crystal & symmetry & case & method & remark & result & expt. \\
\hline
tetragonal CdSc$_{2}$ & I4/mmm & - & AM05 & doubtful: it includes the strain energy of another functional's geometry & E$_{f}$ -0.2 eV atom⁻¹ & - \\
cubic AsMgNi & F$\bar{4}$3m & - & GGA-PBEsol & - & calculated energy gap 0.0 eV & - \\
hexagonal CaOSZn & P6$_{3}$mc & - & HSE06+BSE & - & real part of the complex refractive index at 589 nm with excitonic effects 2.328 & - \\
hexagonal O$_{11}$SrTa$_{4}$ & P6$_{3}$22 & external pressure of 8 GPa & ωB97X & - & calculated direct gap E$_{g}$,dir 10.57 eV & - \\
triclinic C$_{6}$H$_{5}$FN$_{2}$ & P$\bar{1}$ & external pressure of 4.5 GPa & r2SCAN+D4 & doubtful & effective mass of electrons 3.92 m0 & - \\
trigonal Cd$_{5}$HgSSe$_{5}$ & P3m1 & - & HSE & - & calculated direct gap E$_{g}$,dir 1.198 eV; optical transition energy (median) 5.559 eV & - \\
orthorhombic CSe$_{2}$ & Pbcn & - & HSE06+BSE & - & binding energy of the lowest Q = 0 exciton 1.937 eV & - \\
zinc blende OSr & - & - & GGA-PBEsol & - & shear modulus (VRH average) 14.35 GPa; modulus of elasticity (Hill average) 40.15 GPa; ΔE relative to the B1 phase 184.2 meV per atom; polycrystalline shear wave velocity 1.890 km s⁻¹; θ$_{D}$ from elastic constants 229.3 K & OSr (Fm-3m): shear modulus 60.7 GPa (240 K, Hill average of single-crystal elastic constants); OSr (cubic, Fm-3m): Young's modulus 143 GPa (293 K, polycrystal average from single-crystal data); OSr (phase not stated): transverse speed of sound 3.548 km/s (160 K, Hill average of single-crystal elastic constants); OSr (rock salt, Fm-3m): Debye temperature 438.5 K (296 K, from elastic constants, Hill average of single-crystal elastic constants, ultrasonic pulse) \\
orthorhombic H$_{2}$OSe & Pca2$_{1}$ & external pressure of 4.5 GPa & rev-vdW-DF2 & - & effective mass of electrons 0.33 m0 & - \\
orthorhombic Na$_{2}$PtS$_{2}$ & Immm & - & WC & doubtful: it includes the strain energy of another functional's geometry & E$_{f}$ -0.9 eV atom⁻¹ & - \\
CeNF & R-3m & - & revM06 & - & calculated direct gap E$_{g}$,dir 4.410 eV & - \\
hexagonal BaPb$_{2}$ & P6/mmm & - & r²SCAN & - & E$_{f}$ -0.6 eV atom⁻¹ & - \\
tetragonal AsBiCd$_{2}$Cs$_{2}$ & P4mm & - & PET-OMAD-S (machine-learned potential) & - & E$_{f}$ -0.4 eV atom⁻¹ & - \\
tetragonal Mg$_{3}$Ni$_{12}$W & P4/mmm & - & GGA-PBEsol & - & E$_{f}$ -0.1 eV atom⁻¹ & - \\
B2 MnPd & Pm$\bar{3}$m & (111)-plane biaxial strain: -3%, cell clamped out of plane & r2SCAN+SOC & not the ground state & electronic DOS in a window of about ±0.2 eV centered on the Fermi energy 0.490 states/eV per atom; largest single-site spin moment (m$_{max}$) 4.040 Bohr magnetons; largest absolute orbital contribution to an atom's magnetic moment 0.025 Bohr magnetons & unstrained MnPd (P4/mmm): ordered moment 4.4 μB (for Mn, neutron diffraction) \\
orthorhombic CoPt$_{3}$Sc$_{4}$ & Pmm2 & using the Sc$_{4}$CoNi$_{3}$ cell parameters & GGA-PBEsol & - & electronic DOS in a window of about ±0.2 eV centered on the Fermi energy 0.769 states/eV per atom & - \\